## Zr3TiWSi3 [P-6c2]
r²SCAN results
average DOS within approximately ±0.4 eV of the Fermi level: 0.559 states/eV per atom

## LuSi [P21/m]
GGA-PBEsol results
Debye temperature from elastic constants: 355.8 K